Computed values

## Cmcm InVO4(011) on C2/m Al2O3(100)
r2SCAN+rVV10 results
work of separation (WoS): 0.63 J m⁻²
shortest interfacial contact distance: 1.95 angstrom
potential step due to the interface dipole: 0.12 eV

## MoSe2(0001) (P6_3/mmc) with a NiSi2(111) (Fm-3m) overlayer
r2SCAN+rVV10 results
remark: this method failed a lab check: work of separation
work of separation (WoS): 0.39 J m⁻²

## AlP(110) (F-43m) with a Bi2O2Te(101) (I4/mmm) overlayer
r2SCAN+rVV10 results
work of separation (WoS): 0.76 J m⁻²
shortest interfacial contact distance: 1.78 angstrom
potential step due to the interface dipole: -1.40 eV

## Ti-terminated Ti5Si3(0001) covered by Co(0001)
r2SCAN+rVV10 results
remark: this method failed its lab check
interfacial cleavage energy: 3.69 J m⁻²
W_adh (upper limit 2 × metal surface energy): 3.69 J m⁻²
equilibrium contact angle: 63 degrees

## Ag2GeS3(100) (Cmc2_1) with an OsSb2(101) (Pnnm) overlayer
r2SCAN+rVV10 results
work of separation (WoS): 0.71 J m⁻²
shortest interfacial contact distance: 2.43 angstrom
potential step due to the interface dipole: -0.02 eV

## P21/m Nb2Se3(10-1) on Fm-3m YPo(100)
r2SCAN+rVV10 results
work of separation (WoS): 0.83 J m⁻²
shortest interfacial contact distance: 2.67 angstrom
interfacial contact potential: 1.53 eV

## LaAlO3(10−14) covered by Ag(001)
r2SCAN+rVV10 results
remark: this method failed a lab check: a work of adhesion's change between two substrates
interfacial cleavage energy: 0.83 J m⁻²
W_adh (upper limit 2 × metal surface energy): 0.83 J m⁻²
equilibrium contact angle: 111 degrees

## I4/mmm Rb2HgO2(001) on I41/a BaMoO4(001)
r2SCAN+rVV10 results
work of separation (WoS): 0.45 J m⁻²
shortest interfacial contact distance: 2.81 angstrom
potential step due to the interface dipole: -2.24 eV

## P21/m Nb2Se3(10-1) on Pnnm RuP2(010)
r2SCAN+rVV10 results
remark: this method failed a lab check: work of separation
work of separation (WoS): 0.51 J m⁻²

## TiSi(110) (Pnma) with a Pd3Te2(021) (Cmcm) overlayer
r2SCAN+rVV10 results
work of separation (WoS): 2.39 J m⁻²
shortest interfacial contact distance: 2.30 angstrom
interfacial contact potential: 0.44 eV

## PbS(100) (Fm-3m) with a CoPt(001) (P4/mmm) overlayer
r2SCAN+rVV10 results
remark: this method failed a lab check: work of separation
work of separation (WoS): 1.94 J m⁻²

## Co2FeAl(100) (Fm-3m) with a ZrS(001) (P4/nmm) overlayer
r2SCAN+rVV10 results
work of separation (WoS): 2.28 J m⁻²
shortest interfacial contact distance: 2.09 angstrom
interfacial contact potential: -0.89 eV

## Fd-3m LaNi2(110) on R-3 Zn2SiO4(11-20)
r2SCAN+rVV10 results
remark: this method failed a lab check: work of separation
work of separation (WoS): 2.48 J m⁻²

## PdCoO2(01-15) (R-3m) with a Mo2B(101) (I4/mcm) overlayer
r2SCAN+rVV10 results
work of separation (WoS): 4.30 J m⁻²
shortest interfacial contact distance: 2.02 angstrom
interfacial contact potential: -0.22 eV

## Sr(001) on Ni2Si(101) (Co2Si structure)
r2SCAN+rVV10 results
interfacial cleavage energy: 2.14 J m⁻²
W_adh (upper limit 2 × metal surface energy): 0.84 J m⁻²
equilibrium contact angle: 0 degrees
interface spacing: 1.91 angstrom

## P42/nmc Nb4O5(100) on Amm2 BaTiO3(010)
r2SCAN+rVV10 results
remark: this method failed a lab check: work of separation
work of separation (WoS): 2.31 J m⁻²

## CaWO4(112) covered by Ru(0001)
r2SCAN+rVV10 results
remark: this method failed a lab check: a work of adhesion's change between two substrates
interfacial cleavage energy: 0.96 J m⁻²
W_adh (upper limit 2 × metal surface energy): 0.96 J m⁻²
equilibrium contact angle: 135 degrees

## BN(100) (F-43m) with an AlInN2(010) (Pmc2_1) [wurtzite (10-10)] overlayer
r2SCAN+rVV10 results
work of separation (WoS): 2.50 J m⁻²
shortest interfacial contact distance: 1.47 angstrom
potential step due to the interface dipole: -1.42 eV

## Mg2SiO4(100) covered by Ga(010)
r2SCAN+rVV10 results
remark: this method failed a lab check: a work of adhesion's change between two substrates
interfacial cleavage energy: 0.79 J m⁻²
W_adh (upper limit 2 × metal surface energy): 0.79 J m⁻²
equilibrium contact angle: 114 degrees

## MgO(001) covered by Ir(001)
r2SCAN+rVV10 results
remark: this method failed a lab check: a work of adhesion's change between two substrates
interfacial cleavage energy: 1.16 J m⁻²
W_adh (upper limit 2 × metal surface energy): 1.16 J m⁻²
equilibrium contact angle: 132 degrees

## GaS(0001) (P6_3/mmc) with a La2SiO5(10-1) (P2_1/c) overlayer
r2SCAN+rVV10 results
work of separation (WoS): 0.32 J m⁻²
shortest interfacial contact distance: 2.93 angstrom
potential step due to the interface dipole: 0.13 eV

## AgInSe2(103) (I-42d) with a CuInTe2(103) (I-42d) overlayer
r2SCAN+rVV10 results
interfacial separation energy per unit area: 1.30 J m⁻²
shortest interfacial contact distance: 2.40 angstrom
interface dipole barrier: -0.64 eV

## LaPt2(111) (Fd-3m) with a Zr(0001) (P6_3/mmc) overlayer
r2SCAN+rVV10 results
work of separation (WoS): 3.24 J m⁻²
shortest interfacial contact distance: 2.77 angstrom
interfacial contact potential: 0.50 eV

## TiS2(0001) (P-3m1) with a SnSb2Te4(0001) (R-3m) overlayer
r2SCAN+rVV10 results
work of separation (WoS): 0.28 J m⁻²
shortest interfacial contact distance: 3.40 angstrom
potential step due to the interface dipole: -0.85 eV

## CdP2(010) (Pna2_1) with a Fe2B(001) (I4/mcm) overlayer
r2SCAN+rVV10 results
remark: this method failed a lab check: work of separation
work of separation (WoS): 2.11 J m⁻²

## P63/mmc Zr3Al3C5(0001) on P63/mmc MnAs(10-11)
r2SCAN+rVV10 results
work of separation (WoS): 2.30 J m⁻²
shortest interfacial contact distance: 2.45 angstrom
interfacial contact potential: -1.71 eV

## Pm-3n Mo3Si(100) on I4/mmm MoSi2(001)
r2SCAN+rVV10 results
work of separation (WoS): 4.38 J m⁻²
shortest interfacial contact distance: 2.52 angstrom
interfacial contact potential: -0.70 eV

## SrMg2As2(10-11) (P-3m1) with an AuBr(001) (P4_2/ncm) overlayer
r2SCAN+rVV10 results
work of separation (WoS): 0.27 J m⁻²
shortest interfacial contact distance: 2.83 angstrom
potential step due to the interface dipole: 0.11 eV

## Pm-3m CsAu(110) on F-43m GaSb(110)
r2SCAN+rVV10 results
work of separation (WoS): 0.50 J m⁻²
shortest interfacial contact distance: 2.59 angstrom
potential step due to the interface dipole: -2.31 eV

## HfGeTe4(010) (Cmc2_1) with a LaRhO3(100) (Pnma) overlayer
r2SCAN+rVV10 results
work of separation (WoS): 0.71 J m⁻²
shortest interfacial contact distance: 2.29 angstrom
potential step due to the interface dipole: -0.09 eV

## P63mc CdS(11-20) on F-43m CdTe(110)
r2SCAN+rVV10 results
work of separation (WoS): 0.22 J m⁻²
shortest interfacial contact distance: 2.61 angstrom
potential step due to the interface dipole: 0.12 eV

## Fm-3m DyH2(111) on R-3m RbYS2(10-14)
r2SCAN+rVV10 results
remark: this method failed a lab check: work of separation
work of separation (WoS): 0.57 J m⁻²